RPBE predicts that B at the coincidence-site interface formed by Ru(0001) and wurtzite-type AlN(000-1) with N termination (one impurity atom per 0.76 nm², near-coincidence match of 4:3 surface cells, in-plane rotation 30°, misfit accommodated by straining AlN 0.5% and 0.5%) (remark: not checked against measurements; an idealized interface, with no sites tried inside the AlN) has a segregation energy from an interstitial site in bulk Ru (negative if bound) (most stable site) of -0.68 eV.